Simulation summary

The reaction [C5H13O2Si]* + Mo(cht)(CO)3 → [C5H13O2Si]Mo(cht)(CO)2* + CO (Mo(cht)(CO)3 = tricarbonyl(cycloheptatriene)molybdenum) at a full inhibitor layer of trimethoxy(propyl)silane (bound by Si(nPr)(OMe)3 + H* → SiC5H13O2* + CH4O; 2.8 per nm²), less one molecule per cell, on amorphous SiO$_{2}$ with 4.1 OH per 100 Å² of surface (1.45 nm² cell, gas at 10 Pa) was studied in transition-state theory on r²SCAN+rVV10 (remark: not checked against measurements; from a constrained structure, not a true saddle; one patch of a glass that a learned potential made; the constraint may raise the top; the slab has a lower form; with estimated vibrations), where its log10 of the prefactor of the reaction from the adsorbed state in s⁻¹ (250 °C) equals 12.6 and its log10 of the rate constant of the reaction from the adsorbed state in s⁻¹ (250 °C) equals -7.2. a reaction intermediate of RhCl(PF₃)₂ + Al(CH₃)₃ → Rh(CH₃)(PF₃)₂ + Al(CH₃)₂Cl (ligand exchange, gas phase) (singlet, with both the old and the new bonds) was studied in PBE0-D3(BJ)//ωB97X-D3(BJ) (remark: not checked against measurements), where its enthalpy at 298 K relative to the separated reactants equals -166.8 kJ/mol. Within optB88-vdW//rev-vdW-DF2, the reaction CH3N* → CH3* + N* on Si-terminated CoSi2(111) (remark: not checked against measurements; the surface itself rearranges) is found to have a reaction energy (each species adsorbed separately) of 0.22 eV. Within ωB97X-D3(BJ), the reactant complex of the gas-phase oxidative addition MoCp2 + SiH4 → MoH(SiH3)Cp2 (triplet) is found to have an entropy at 298 K and 1 bar relative to the separated reactants of -98.9 J/(mol K), a total Hirshfeld charge on the first reactant's atoms of 0.02 e and a net spin population on the first reactant's atoms of 1.99. Within DFT-PBEsol, ZrO$_{2}$, tetragonal, S.G. P42/nmc (clamped to the polar phase's (111) plane at +1% biaxial strain, in its own lowest orientation) (remark: the same calculation in r2SCAN+rVV10 missed its lab check) is found to have an energy relative to the polar Pca21 film of 25.9 meV per formula unit. gaseous Ta(NEt)H3⁺ (doublet, cation of: (ethylimido)trihydridotantalum) was studied in ωB97X-D3(BJ), where its Ta-N distance equals 1.847 Å, its Ta-H distance (center to ligand) equals 1.741 Å, its smallest H-Ta-H angle equals 112 degrees, its largest H-Ta-H angle equals 116 degrees, its smallest H-Ta-N angle equals 99 degrees and its largest H-Ta-N angle equals 109 degrees. Within transition-state theory on r²SCAN+rVV10, the reaction O-[C3H9Si]* + Ru(EtCp)2 → O-Ru(EtCp)* + [C3H9Si]EtCp (Ru(EtCp)2 = bis(ethylcyclopentadienyl)ruthenium) at a full inhibitor layer of (dimethylamino)trimethylsilane (bound by SiMe3(NMe2) + H* → SiC3H9* + C2H7N; 3.4 per nm²) on OH- and H-passivated Si(100)-(2×1) with one of each on every dimer and the OH groups lined up on a single side of the row (1.18 nm² cell, gas at 10 Pa) (remark: not checked against measurements; crowded by its periodic images; from a constrained structure, not a true saddle; the final products' energy is unknown; with estimated vibrations) is found to have a log10 of the net rate per site in s⁻¹, ignoring competing reactions (150 °C) of -77.8, a log10 of the net rate per site in s⁻¹, ignoring competing reactions (250 °C) of -63.6 and a log10 of the net rate per site in s⁻¹, ignoring competing reactions (350 °C) of -53.9. The etch step *HfBr2 + HBr(g) → *HfBr2-Br + H (on 1 O) (HBr splitting its H-Br bond; once the site has reacted with 2 HBr) on bare amorphous HfO2 (1.19 nm² cell) was studied in rev-vdW-DF2//r²SCAN+rVV10 (remark: not checked against measurements; one patch of a glass that a learned potential made; other bonds change too; the product isn't quite the equation's), where its reaction energy (from the separated reactants to the product) equals -1.52 eV.